Calculated properties

| Compound | Space group | Theory | Remark | top zone-centre optical mode [1/cm] |
|---|---|---|---|---|
| ordered Rb1.5Li0.5AgBi | Pm | PBEsol | without LO-TO splitting | 205 |